DFT results

formula; symmetry; case; theory; mean distance to the nearest neighbour [Å]; distance between the film's outermost nuclei [Å]; shortest distance between two atoms [Å]
orthorhombic Fe1 La2 Ru1 Si4 (010); Amm2; 6.3 Å film; DFT (PBEsol); 2.486; 4.529; 2.253
orthorhombic Hg1 Se1 Te1 Zn1 (100); Pmn2_1; 6.4 Å film; r2SCAN meta-GGA; 2.531; 5.027; 2.393